First-principles data

At the transition-state theory on rev-vdW-DF2//r2SCAN+rVV10 (no better than guessing on published processes) level, the initial uptake of HfCl4 after the inhibitor butanethiol (100 Pa; a layer with a one-molecule gap in each cell wherever it stays) on model native CuO_x surface (Cu2O(100), 5.6 bridge-bonded OH per nm²) relative to an amorphous SiO2 surface (4.1 OH per nm²) (precursor pressure of 10 Pa) (remark: this method missed its lab check on sticking probabilities; first steps on ideal surfaces, not a film's selectivity; one patch of a glass that a learned potential made; the limits are for a further step that takes 1 s or no time; the slab has a lower form; this approach missed its lab check on selectivity) shows a lower limit of log10 of the uptake rate on oxidized Cu over that on SiO2 at 150 °C of -14.8, a lower limit of log10 of the uptake rate on oxidized Cu over that on SiO2 at 250 °C of -12.4, an upper limit of the base-10 logarithm of the uptake rate on oxidised copper relative to SiO2 at 150 °C of -13.3 and an upper limit of the base-10 logarithm of the uptake rate on oxidised copper relative to SiO2 at 250 °C of -11.2.